Simulation summary

## Y₂GeCl₂ (R-3m), 2D sheet, layer number N = 1
r²SCAN results
IP: 4.39 eV

## ZnTe (F-43m), Sn substituting for Zn, 1 in 16
LDA results
remark: doubtful: it includes the strain energy of another functional's geometry
substitution energy: 1.82 eV

## SrO₂ (Cmcm), (100) surface plane, 12.9 Å slab
HSE06 results
calculated Eg: 3.94 eV

## Fe5Ni7 (Cmmm)
HSE06 results
total magnetic moment per atom: 1.74 μ_B/atom

## TaWMo₃N₅ (P3m1), neutral missing Ta atom (v_Ta), 40-atom supercell, elemental reference states
SevenNet-0 (machine-learned potential) results
formation energy: 1.37 eV

## Ta₂Co₂Al (P4/mbm), Ge incorporated on the Al sublattice (Ge_Al), 1 out of 6
r²SCAN results
substitution energy: 0.62 eV

## Sr₂Ni₃ (Cmce), (110) surface plane, 6.7 Å slab
r2SCAN+rVV10 results
work function: 2.84 eV

## NbRh₂Al₃ (P4/mmm)
PET-OMat-S (machine-learned potential) results
E_form: -0.81 eV atom⁻¹